Computed values

HSE06 predicts that a substitutional boron atom next to interstitial silicon in elemental silicon (charge 0, spin 1/2, about Cs symmetry, nucleus: Si with 4 Si at 2.32 to 2.38 Å, 4.58 Å from the atom with the most spin) (remark: this charge is never the stable one; rough, as it's sensitive to the k-mesh; the isotropic part lacks core polarization) has an isotropic ²⁹Si hyperfine coupling a of -3.52 MHz and an axial ²⁹Si hyperfine coupling b (A∥ = a + 2b) of -2.86 MHz.